{"formula": "Cs2NaRuCl6", "sg": "No. 164", "xc": "r2SCAN+rVV10 shifted to the HSE06 gap", "long-wavelength limit of the optical refractive index n_∞": 1.79, "electronic dielectric constant": 3.22, "refractive index at a wavelength of 589 nm": 1.91, "zero-frequency electronic birefringence Δn(0)": 0.031, "optical birefringence at 589 nm": 0.153, "photon energy at which the direct absorption coefficient reaches 1 μm⁻¹ [eV]": 2.15}
{"formula": "VNCl4", "sg": "No. 2", "xc": "r2SCAN+U+rVV10 shifted to the HSE06 gap", "long-wavelength limit of the optical refractive index n_∞": 2.16, "electronic dielectric constant": 4.65, "refractive index at a wavelength of 589 nm": 2.30, "zero-frequency electronic birefringence Δn(0)": 0.476, "optical birefringence at 589 nm": 0.566, "photon energy at which the direct absorption coefficient reaches 1 μm⁻¹ [eV]": 2.78}
{"formula": "RbKRuCl6", "sg": "No. 149", "xc": "r2SCAN+rVV10 shifted to the HSE06 gap", "long-wavelength limit of the optical refractive index n_∞": 1.79, "electronic dielectric constant": 3.19, "refractive index at a wavelength of 589 nm": 1.85, "zero-frequency electronic birefringence Δn(0)": 0.030, "optical birefringence at 589 nm": 0.045, "photon energy at which the direct absorption coefficient reaches 1 μm⁻¹ [eV]": 2.51}
{"formula": "TlMnVCl6", "sg": "No. 5", "xc": "r2SCAN+U+rVV10 shifted to the HSE06 gap", "long-wavelength limit of the optical refractive index n_∞": 1.88, "electronic dielectric constant": 3.53, "refractive index at a wavelength of 589 nm": 1.97, "zero-frequency electronic birefringence Δn(0)": 0.041, "optical birefringence at 589 nm": 0.103, "photon energy at which the direct absorption coefficient reaches 1 μm⁻¹ [eV]": 2.31}
{"formula": "Li2SnSe3", "sg": "No. 9", "xc": "r2SCAN+rVV10 shifted to the HSE06 gap", "long-wavelength limit of the optical refractive index n_∞": 2.33, "electronic dielectric constant": 5.44, "refractive index at a wavelength of 589 nm": 2.56, "zero-frequency electronic birefringence Δn(0)": 0.043, "optical birefringence at 589 nm": 0.066, "photon energy at which the direct absorption coefficient reaches 1 μm⁻¹ [eV]": 2.28}
{"formula": "C14H10N4O6", "sg": "P21/c", "xc": "r2SCAN+rVV10 shifted to the HSE06 gap", "long-wavelength limit of the optical refractive index n_∞": 1.90, "electronic dielectric constant": 3.60, "refractive index at a wavelength of 589 nm": 2.02, "zero-frequency electronic birefringence Δn(0)": 0.501, "optical birefringence at 589 nm": 0.684, "Abbe number": 6.4}
{"formula": "Ba2MnTe3", "sg": "No. 63", "xc": "r2SCAN+rVV10 shifted to the HSE06 gap", "long-wavelength limit of the optical refractive index n_∞": 2.45, "electronic dielectric constant": 5.98, "refractive index at a wavelength of 589 nm": 2.70, "zero-frequency electronic birefringence Δn(0)": 0.062, "optical birefringence at 589 nm": 0.099, "photon energy at which the direct absorption coefficient reaches 1 μm⁻¹ [eV]": 2.57}
{"formula": "Ba2ScCl7", "sg": "No. 4", "xc": "r2SCAN+rVV10 shifted to the HSE06 gap", "long-wavelength limit of the optical refractive index n_∞": 1.79, "electronic dielectric constant": 3.22, "refractive index at a wavelength of 589 nm": 1.82, "zero-frequency electronic birefringence Δn(0)": 0.023, "optical birefringence at 589 nm": 0.025, "Abbe number": 38}
{"formula": "KTi2Cl6", "sg": "No. 12", "xc": "r2SCAN+U+rVV10 shifted to the HSE06 gap", "long-wavelength limit of the optical refractive index n_∞": 2.12, "electronic dielectric constant": 4.48, "refractive index at a wavelength of 589 nm": 1.61, "zero-frequency electronic birefringence Δn(0)": 0.920, "optical birefringence at 589 nm": 0.636, "photon energy at which the direct absorption coefficient reaches 1 μm⁻¹ [eV]": 0.98}
{"formula": "LaBiZnFeO6", "sg": "No. 7", "xc": "r2SCAN+U shifted to the HSE06 gap", "long-wavelength limit of the optical refractive index n_∞": 2.60, "electronic dielectric constant": 6.76, "refractive index at a wavelength of 589 nm": 2.89, "zero-frequency electronic birefringence Δn(0)": 0.209, "optical birefringence at 589 nm": 0.721, "photon energy at which the direct absorption coefficient reaches 1 μm⁻¹ [eV]": 1.21}
{"formula": "CuMgTi(PO4)3", "sg": "No. 161", "xc": "r2SCAN shifted to the HSE06 gap", "long-wavelength limit of the optical refractive index n_∞": 2.01, "electronic dielectric constant": 4.03, "refractive index at a wavelength of 589 nm": 2.32, "zero-frequency electronic birefringence Δn(0)": 0.004, "optical birefringence at 589 nm": 0.009, "photon energy at which the direct absorption coefficient reaches 1 μm⁻¹ [eV]": 2.42}
{"formula": "CsLi2ErI6", "sg": "No. 148", "xc": "r2SCAN+rVV10 shifted to the HSE06 gap", "long-wavelength limit of the optical refractive index n_∞": 1.85, "electronic dielectric constant": 3.42, "refractive index at a wavelength of 589 nm": 1.90, "zero-frequency electronic birefringence Δn(0)": 0.014, "optical birefringence at 589 nm": 0.019, "Abbe number": 22}
{"formula": "LiH2PO4", "sg": "No. 33", "xc": "r2SCAN shifted to the HSE06 gap", "long-wavelength limit of the optical refractive index n_∞": 1.50, "electronic dielectric constant": 2.25, "refractive index at a wavelength of 589 nm": 1.51, "zero-frequency electronic birefringence Δn(0)": 0.032, "optical birefringence at 589 nm": 0.033, "Abbe number": 89}
{"formula": "LiAgBr2", "sg": "No. 156", "xc": "r2SCAN+rVV10 shifted to the HSE06 gap", "long-wavelength limit of the optical refractive index n_∞": 1.82, "electronic dielectric constant": 3.31, "refractive index at a wavelength of 589 nm": 1.86, "zero-frequency electronic birefringence Δn(0)": 0.028, "optical birefringence at 589 nm": 0.029, "Abbe number": 25}
{"formula": "C11H12Cl2N2S2", "sg": "Fdd2", "xc": "r2SCAN+rVV10 shifted to the HSE06 gap", "long-wavelength limit of the optical refractive index n_∞": 1.88, "electronic dielectric constant": 3.53, "refractive index at a wavelength of 589 nm": 1.95, "zero-frequency electronic birefringence Δn(0)": 0.372, "optical birefringence at 589 nm": 0.447, "Abbe number": 16}
{"formula": "Na4Y3InO8", "sg": "R-3m", "xc": "r2SCAN shifted to the HSE06 gap", "long-wavelength limit of the optical refractive index n_∞": 1.82, "electronic dielectric constant": 3.31, "refractive index at a wavelength of 589 nm": 1.85, "zero-frequency electronic birefringence Δn(0)": 0.084, "optical birefringence at 589 nm": 0.091, "Abbe number": 37}